## Si–C–N–H glass (14 at.% Si, 62 at.% C, 16 at.% N and 8 at.% H, density 2.370 g/cm³)
r2SCAN+rVV10 results
remark: a learned potential made the glass; this method failed its lab check; its conductivities tend to be low
Allen-Feldman thermal conductivity (100 K): 0.406 W/(m K)
Allen-Feldman thermal conductivity (150 K): 0.672 W/(m K)
Allen-Feldman thermal conductivity (200 K): 0.900 W/(m K)
Allen-Feldman thermal conductivity (250 K): 1.08 W/(m K)
Allen-Feldman thermal conductivity (400 K): 1.44 W/(m K)
Allen-Feldman thermal conductivity (500 K): 1.57 W/(m K)

## Si22Te78 glass
r2SCAN with HSE06's shift results
remark: a learned potential made the glass; this method failed a lab check: Tauc gap, between like materials
calculated Tauc gap: 0.941 eV

## Bi0.66Nb0.34O1.84 glass
r2SCAN+rVV10 results
remark: a learned potential made the glass
harmonic heat capacity (100 K): 0.148 J/(g K)
harmonic heat capacity (150 K): 0.200 J/(g K)
harmonic heat capacity (200 K): 0.239 J/(g K)
harmonic heat capacity (250 K): 0.266 J/(g K)
harmonic heat capacity (300 K): 0.286 J/(g K)
harmonic heat capacity (400 K): 0.311 J/(g K)

## glassy B26Co40Fe29Ta5
r²SCAN results
remark: a learned potential made the glass; this method failed its lab check
vibrational thermal conductivity at 300 K: 0.77 W/(m K)

## In0.9Mg0.1O1.45 glass
r2SCAN+rVV10 results
remark: a learned potential made the glass
density: 6.57 g/cm³

## glassy Fe83P17
r²SCAN results
remark: a learned potential made the glass; some cells are partly ordered; this method failed its lab check
vibrational thermal conductivity at 300 K: 0.94 W/(m K)

## Ti0.57Ge0.35Ta0.08O2.04 glass
r2SCAN with HSE06's shift results
remark: a learned potential made the glass
calculated Tauc gap: 4.337 eV
refractive index at 633 nm: 2.091

## amorphous Sb55Ge10Te26Se9
r2SCAN+rVV10 results
remark: a learned potential made the glass; its conductivities tend to be high
Cahill-Pohl minimum thermal conductivity at 300 K: 0.27 W/(m K)
Cahill-Pohl minimum thermal conductivity at high temperature: 0.28 W/(m K)
longitudinal speed of sound: 2.41 km/s
transverse speed of sound: 1.33 km/s